DFT results

ScAuPd4 [F-43m, no. 216], on the lattice of ErAuPd4 by PET-OMat-S (machine-learned potential) -> longitudinal speed of sound in a polycrystal 4.119 km/s, transverse speed of sound in a polycrystal 2.065 km/s, elastic Debye temperature 265.2 K
Hf4IrRh3As4 [P-43m, no. 215] by r2SCAN -> formation energy -1.08 eV/atom
Ta2W6NbCr [Amm2, no. 38] by HSE06 -> density of states within about 0.2 eV of the Fermi level 0.390 states/eV per atom
Ta2Co3NiSi4 [P-4m2, no. 115] by PBEsol -> Young's modulus (Hill average) 272.5 GPa, elastic constant C11 332.7 GPa, elastic constant C12 167.9 GPa, elastic constant C13 167.8 GPa, elastic constant C33 373.3 GPa, elastic constant C44 100.2 GPa
Sb2RuFeO6 [P4/mmm, no. 123] by mBEEF -> magnetic moment 0.63 μB/atom
UPt2Ge2 [P4/nmm, no. 129] by PBEsol+SOC -> magnetic moment 0.34 μB/atom
Al5InNP3As2 [Pm, no. 6] by GFN1-xTB (tight binding) -> volume 20.6 Å³/atom
Pb2HgZn2Te5 [R3m, no. 160], on the lattice of Cd2HgZn2Te5 by r2SCAN -> calculated band gap 0.18 eV